Calculations on BiCuSe2 [Pmmn, no. 59] with PBE+D3(BJ) yield a cell length a of 3.944 Å, a cell length b of 4.145 Å, a lattice parameter c of 11.26 Å, a ρ of 7.769 g/cm3, a mean nearest-neighbor separation of 2.686 Å and a min. Bi–1NN distance of 2.964 Å.
Calculations on Ti3NiCu2S8 [R-3m, no. 166] (under biaxial strain of +1.6% in the (0001) plane) with DFT (PBE) yield a cell length a of 7.104 Å, a lattice parameter c of 17.27 Å, a ρ of 3.866 g/cm3, a mean nearest-neighbor separation of 2.327 Å, a min. Ti–1NN distance of 2.444 Å and a maximum distance from Ti to its first-shell neighbors of 2.467 Å.
With DFT (PBEsol), we obtain for MgW [Cmmm] (-0.75% biaxial strain in the (001) plane) a cell length a of 3.319 Å, a cell length b of 4.201 Å, a lattice parameter c of 4.715 Å, a ρ of 10.51 g/cm3, a mean nearest-neighbor separation of 2.677 Å and a min. Mg–1NN distance of 2.677 Å.
With DFT (PBEsol), we obtain for Al2InBN4 [Cm, no. 8] a cell length a of 11.07 Å, a cell length b of 3.077 Å, a lattice parameter c of 5.428 Å, a ρ of 4.734 g/cm3, a mean nearest-neighbor separation of 1.762 Å and a β (conventional cell) of 116.7 degrees.
With DFT (PBE), we obtain for MgCuPCl [Pmm2] (+0.75% uniaxial strain along [100]) a cell length a of 3.522 Å, a cell length b of 4.267 Å, a lattice parameter c of 6.105 Å, a ρ of 2.792 g/cm3, a mean nearest-neighbor separation of 2.327 Å and a min. P–1NN distance of 2.209 Å.
With DFT (PBEsol), we obtain for SnRbCsI6 [F-43m, no. 216] (uniaxial strain ∥ [111]: +1.5%) a cell length a of 11.54 Å, a ρ of 4.742 g/cm3, a mean nearest-neighbor separation of 3.134 Å, a min. I–1NN distance of 2.871 Å, a maximum distance from I to its first-shell neighbors of 2.871 Å and a mean strain normal to the load axis of -0.311 %.
With DFT (PBEsol), we obtain for MgAl2S2Se2 [I41md] (+2.4% biaxial strain in the (001) plane) a cell length a of 7.549 Å, a lattice parameter c of 10.13 Å, a ρ of 3.453 g/cm3, a mean nearest-neighbor separation of 2.459 Å, a min. Mg–1NN distance of 2.447 Å and a maximum distance from Mg to its first-shell neighbors of 2.542 Å.
Calculations on BeCd4Se2Te3 [Cm] (-2% uniaxial strain along [001]) with DFT (r2SCAN) yield a cell length a of 22.87 Å, a cell length b of 4.405 Å, a lattice parameter c of 6.108 Å, a ρ of 5.592 g/cm3, a mean nearest-neighbor separation of 2.571 Å and a min. Cd–1NN distance of 2.661 Å.
With DFT (PBEsol), we obtain for an isolated sheet of ordered Mg0.5Cd0.5Cl2 (+2% in-plane uniaxial strain perpendicular to the shortest lattice vector) a cell length a of 6.390 Å, a cell length b of 7.605 Å, a mean nearest-neighbor separation of 2.528 Å, a distance between the outermost atomic planes of 2.813 Å, a min. Cd–1NN distance of 2.603 Å and a maximum distance from Cd to its first-shell neighbors of 2.646 Å.
With DFT (PBEsol), we obtain for scandium orthoniobate [P-4m2, no. 115] a cell length a of 3.480 Å, a lattice parameter c of 5.155 Å, a ρ of 5.369 g/cm3 and a mean nearest-neighbor separation of 2.003 Å.
With DFT (PBEsol), we obtain for Al2CdSe2Te2 [C2, no. 5] (under biaxial strain of +1.5% in the (001) plane) a cell length a of 8.427 Å, a cell length b of 11.32 Å, a lattice parameter c of 5.937 Å, a ρ of 4.719 g/cm3, a mean nearest-neighbor separation of 2.522 Å and a min. Al–1NN distance of 2.423 Å.
Calculations on YGdN2 [P4/mmm, no. 123] with DFT (PBEsol) yield a cell length a of 3.457 Å, a lattice parameter c of 4.891 Å, a ρ of 7.788 g/cm3 and a mean nearest-neighbor separation of 2.445 Å.